Calculated properties

GGA-PBEsol run on AuCdCsTe2 (C2/m, no. 12) finished: cell parameter a = 6.858 angstrom, unit-cell parameter b = 14.69 angstrom, lattice constant c = 7.007 angstrom
SCAN+rVV10 run on Cd3S2Se4Zn3 (P3m1, no. 156), neutral Cd-on-Zn antisite (Cd_Zn) (next to 3 S and 1 Se), 48 atoms per supercell, pure elements as reference (remark: doubtful: it includes the strain energy of another functional's geometry) finished: defect formation enthalpy ΔH_f = -0.11 eV
LAK run on ordered Ta0.375Nb0.625N (P-6m2, no. 187), substitutional Mo impurity at the Ta site (Mo_Ta) (site 1 of 2), 16.7% Mo doping finished: electronic density of states near the Fermi level (within about 0.4 eV) = 0.197 states/eV per atom
GGA-PBEsol run on O5Sc2Ti (Cmc21, no. 36), substitutional Hf impurity at the Sc site (Hf_Sc) (site 1 of 2), 1/12 substitution (remark: doubtful) finished: ΔE_sub = 0.77 eV
r²SCAN run on Au2PdSn4 (C2/m, no. 12), (110)-oriented surface, 3.9 Å thick layer finished: electron work function = 4.44 eV
HSE run on Li2AcBS4 (I-42m), (100) surface, 6.3 Å film finished: calculated smallest valence-to-conduction band gap at the same k-point = 2.905 eV
HSE06+D3(BJ) run on MoNbS8Ta2 (Pmm2, no. 25), substitutional Br impurity at the S site (Br_S) (next to 2 Mo and 1 Ta), 1/16 substitution finished: electronic density of states near the Fermi level (within about 0.4 eV) = 0.307 states/eV per atom
r²SCAN run on MgO3V (Cmcm, no. 63), substitutional Ga impurity at the Mg site (Ga_Mg), 1/6 substitution finished: ΔE_sub = 3.64 eV
GGA-PBEsol run on Ag2CuNi3O6 (C2/m, no. 12) (remark: doubtful: it relaxed to a cell whose proportions differ from the given one's by over 8%) finished: formation energy per atom = -0.68 eV atom⁻¹
GGA-PBEsol run on Hf2MoSi2Ta (Pmc21, no. 26) finished: bulk elastic modulus = 191 GPa
r²SCAN+SOC run on Ga4Rh5Ta (P4/mmm, no. 123) finished: calculated energy band gap = 0.00 eV
r²SCAN+rVV10 run on L10 titanium aluminide, substitutional Cu impurity at the Al site (Cu_Al), 1/16 substitution finished: electronic density of states near the Fermi level (within about 0.4 eV) = 0.834 states/eV per atom
r²SCAN run on ordered Sr1.25Ca0.75Ni (P1, no. 1) finished: average distance between Sr and its 3 nearest neighbours = 3.085 angstrom
r²SCAN run on BiGaO3 (R-3) finished: cell parameter a = 5.128 angstrom
optB88-vdW run on AgGe4La2Pt3 (C222, no. 21), substitutional Ga impurity at the Ge site (Ga_Ge) (site 3 of 3), 1/12 substitution finished: electronic density of states near the Fermi level (within about 0.4 eV) = 0.469 states/eV per atom
DFT-LDA run on CrMn3Te8 (R-3m, no. 166) finished: calculated energy band gap = 0.00 eV